Simulation summary

r2SCAN meta-GGA gives Ti2Mn4Al3 (space group I4/mmm) a net magnetic moment μ of 0.00 μB per atom.

r2SCAN meta-GGA predicts that La2ZrSe5 (space group Pnma) has a clamped-ion permittivity ε∞ computed with the r2SCAN functional of 9.59.

r2SCAN meta-GGA predicts that ScHfCN (space group R3m) has a mass per unit volume of 8.57 g/cm3, a decomposition energy (negative if stable) of 100 meV per atom, an energy of cohesion of 7.23 eV per atom and a density of states at the Fermi energy of 0.08 per eV per atom.

r2SCAN meta-GGA gives Ti2Rh5Sn (space group Pbam) a charge-current spin polarization Pj (majority spin positive) of 0.00 %, a minimum plasma frequency over all directions of 1.91 eV, a maximum directional plasma frequency ωp,max of 3.38 eV, a ρ0λ of 22.6 10⁻¹⁶ Ω m², a ρλ along the best axis of 15.1 10⁻¹⁶ Ω m² and a highest ρλ among the transport axes of 46.8 10⁻¹⁶ Ω m².

r2SCAN meta-GGA gives the (10-1) face of AgAsO3 (space group P-1) an ionization energy of 5.79 eV.

HSE06 hybrid DFT gives CuCdAlTe3 (space group C2221) a computed min. direct gap of 1.89 eV, a mass per unit volume of 5.39 g/cm3 and a decomposition energy (negative if stable) of 14 meV per atom.

r2SCAN meta-GGA gives Sr2TeF2 (space group I4/mmm) a ΔEf of -3.35 eV per atom.

HSE06 hybrid DFT predicts that Li4SiS4 (space group Cmcm) has a computed band gap of 3.89 eV.

HSE06 hybrid DFT predicts that pyrite-type ZnSe2 has a computed min. direct gap of 2.00 eV.

r2SCAN meta-GGA predicts that the (123) face of ordered In2Sn0.125Ge0.875Te4 (space group I-4) (remark: perhaps lowered by a distortion) has a surface energy σ of 0.21 J m⁻².

r2SCAN meta-GGA predicts that Li6Ni9CoO20 (space group C2/m) has a volume per atom of 9.2 Å³ per atom.

HSE06 hybrid DFT predicts that chalcopyrite ZnSiSb2 has a computed min. direct gap of 1.40 eV and a computed SOC-corrected band gap of 0.97 eV.

r2SCAN meta-GGA gives the (001) face of Ca3Rh2 (space group I4/mmm) an electron work function of 2.57 eV.

r2SCAN+rVV10 predicts that Y2CuSb4 (space group P4/nmm) has a net magnetic moment μ of 0.00 μB per atom.

HSE06 hybrid DFT predicts that InCr4S8 (space group F-43m) has a computed band gap of 0.00 eV.

r2SCAN meta-GGA predicts that Zr15RuO32 (space group P1) has a B0 of 228 GPa.

r2SCAN meta-GGA gives RhAg8Ge8Si7P24 (space group Cm) a ΔEf of -0.09 eV per atom.

r2SCAN meta-GGA predicts that an oxygen interstitial defect in L12 Ni3Ge has an interstitial oxygen binding energy of -1.00 eV, a volume change on inserting one O atom of 13.3 Å^3 and a change in total magnetization of the cell upon insertion of one O atom of 2.32 Bohr magnetons.

r2SCAN meta-GGA predicts that TiP (space group F-43m) has a computed band gap of 0.00 eV.

r2SCAN meta-GGA gives the (010) face of wurtzite-stannite Cu2HgGeS4 a surface energy σ of 0.23 J m⁻².

r2SCAN meta-GGA gives ZrTaC2 (space group R-3m) a weighted surface energy of the Wulff shape of 1.67 J m⁻², a percentage area of the main crystallographic form in the equilibrium habit of 100 %, an equilibrium morphology flatness of 1, an elongation of the equilibrium crystal habit of 1.01, a sphericity of the equilibrium crystal shape of 0.81 and a formation energy of a 5 nm nanoparticle of -0.712 eV per atom.

r2SCAN meta-GGA gives ThCr2B6 (space group Immm) a shear modulus of 223 GPa and an elastic modulus (E) of 517 GPa.

G0W0 with spin-orbit coupling predicts that MgBeSn2P4 (space group I-4) has a computed band gap of 2.02 eV.

r2SCAN meta-GGA predicts that Li3CaMnN3 (space group R-3) has a maximum atomic magnetic moment μ_max of 1.62 Bohr magnetons, a magnetic polarization J of 0.00 T and a FM stabilisation energy against the most favourable competing order of -93 meV per magnetic atom.